First-principles data

[LDA] carbon (I4_1/amd), neutral single vacancy, biaxially strained by -1% in the (001) plane, cell of 32 atoms: net spin magnetisation per cell = 1.996 μB, maximum atom-resolved spin moment = 0.191 μB
[RPBE] PdCd3 (Pm-3m), Fe dopant on a Pd site, sublattice concentration 1/8 (remark: doubtful): net spin magnetisation per cell = 2.52 μB
[PBEsol] TiV2MoO10 (P4), Cl dopant on an O site (next to 1 Ti), sublattice concentration 1/20 (remark: doubtful): net spin magnetisation per cell = 0.081 μB, maximum atom-resolved spin moment = 0.016 μB
[r²SCAN] KMgP (Cmme), Ca dopant on a K site, biaxially strained by -4.5% in the ordered crystal's own (110) plane, 1 out of 8 (remark: doubtful): net spin magnetisation per cell = 0.185 μB, maximum atom-resolved spin moment = 0.026 μB
[PBE] ordered Hg0.2Mg0.8S (Cm), Br dopant on a S site (site 2 of 5), sublattice concentration 1/15 (remark: doubtful): net spin magnetisation per cell = 0.334 μB, maximum atom-resolved spin moment = 0.035 μB
[r2SCAN+D3(BJ)] CdCl2 (P-4m2), Cu substituting for Cd, 1 in 8: net spin magnetisation per cell = 1 μB, maximum atom-resolved spin moment = 0.592 μB
[PBEsol] ZrCoNiSi2 (I-4m2), Sc dopant on a Zr site, sublattice concentration 1/5 (remark: doubtful): net spin magnetisation per cell = 2.808 μB
[LDA] In3GaSe3S (P3m1), Sn substituting for In (next to 1 In and 3 S), under -2% of biaxial strain in the (0001) plane (on the ordered crystal's own axes), 8.33% Sn (remark: doubtful): net spin magnetisation per cell = 0.193 μB, maximum atom-resolved spin moment = 0.021 μB
[PBE] KCrP2S7 (C2), neutral S interstitial, simulation box of 33 atoms: net spin magnetisation per cell = 9 μB, maximum atom-resolved spin moment = 2.598 μB
[LDA] ordered W0.25Mo0.75STe (Pm), neutral Mo-site vacancy (site 2 of 3), simulation box of 24 atoms (remark: doubtful): net spin magnetisation per cell = 0.304 μB, maximum atom-resolved spin moment = 0.138 μB
[PBEsol] ordered CdS0.5Se0.5 (P3m1), neutral Cd-site vacancy (next to 4 S), simulation box of 32 atoms (remark: doubtful: the moment doesn't fit the electron count, so bands are partly filled on this k-mesh): net spin magnetisation per cell = 0.597 μB, maximum atom-resolved spin moment = 0.062 μB
[PBE+D3(BJ)] Mo2SSe3 (P3m1), Sc substituting for Mo (next to 6 Se), 1 in 8 (remark: doubtful): net spin magnetisation per cell = 0.146 μB, maximum atom-resolved spin moment = 0.022 μB
[PBEsol] spinel tritin tetranitride (Fd-3m), neutral Sn-site vacancy (6-fold site), simulation box of 28 atoms (remark: doubtful): net spin magnetisation per cell = 4.002 μB
[PBE+D3(BJ)] ordered WS0.25Se1.75 (P3m1), Br dopant on a Se site (site 2 of 7), sublattice concentration 1/21 (remark: doubtful): net spin magnetisation per cell = 0.182 μB, maximum atom-resolved spin moment = 0.030 μB
[PBE] ZnSb2O4 (P42/mbc), neutral Li interstitial, 28-atom cell (remark: doubtful): net spin magnetisation per cell = 0.163 μB, maximum atom-resolved spin moment = 0.005 μB
[r2SCAN+D3(BJ)] SnGeS4 (P3m1), neutral Ge interstitial, 24-atom cell (remark: doubtful: the moment doesn't fit the electron count, so bands are partly filled on this k-mesh): net spin magnetisation per cell = 0.659 μB, maximum atom-resolved spin moment = 0.105 μB